Simulation summary

| compound | symmetry | case | method | volume [Å³/atom] |
|---|---|---|---|---|
| Cd3MnMg4S4Te4 | Cm | - | PBEsol | 27.7 |
| Ca5S4Se | C2/m | - | PBEsol | 23.0 |
| UBi2O6 | P-3m1 | - | r2SCAN | 13.9 |
| Ni4Ti3Ge4 | Immm | under 3 GPa | PBEsol | 13.3 |
| In3AgNd | I4mm | - | PET-OMat-S (machine-learned potential) | 25.7 |
| AgHfSiAs | P4/nmm | - | MACE-MPA-0 (machine-learned potential) | 17.6 |
| GaPd4Pt4 | I4/mmm | - | HSE06 | 14.8 |
| PbGe2SeTe2 | I4/mmm | - | r2SCAN | 27.7 |